Simulation summary

DFT-r2SCAN run on orthorhombic Ba4GeS8Si in Pmc2_1 finished: magnetic moment per atom = 0.0 Bohr magnetons per atom
r2SCANh run on tetragonal BiGa2S4 in P4/nnc finished: magnetic moment per atom = 0.0 Bohr magnetons per atom
DFT-r2SCAN run on W2O3(PO4)2 in Pnma finished: magnetic moment per atom = 0.0 Bohr magnetons per atom
DFT-r2SCAN run on cubic CuRu4Ta3 in Im-3m finished: magnetic moment per atom = 0.0 Bohr magnetons per atom
r2SCAN+rVV10 run on tetragonal Cu8Ge in I4/mmm finished: magnetic moment per atom = 0.0 Bohr magnetons per atom
DFT-r2SCAN run on orthorhombic AgGa16Zr31 in Fmm2 finished: magnetic moment per atom = 0.0 Bohr magnetons per atom
r2SCAN+rVV10 run on cubic AlOZr3 in Pm-3m (remark: the magnetic order is undecided) finished: magnetic moment per atom = 0.1 Bohr magnetons per atom
DFT-r2SCAN run on Pt2InSe3 in P-3m1 finished: magnetic moment per atom = 0.0 Bohr magnetons per atom